Computed values

Q: What does DFT (r2SCAN) give for antipolar orthorhombic (Pbca) Hf0.5Zr0.5O2 with Sn on 6.25% of the cation sites (clamped to the polar phase's (001) plane at -2% biaxial strain, in its own lowest orientation, one quasi-random Hf15Zr15Sn2O64 cell) (remark: not checked against measurements)?
A: The total energy difference with respect to the Pca2_1 ferroelectric film is -34.8 meV per formula unit.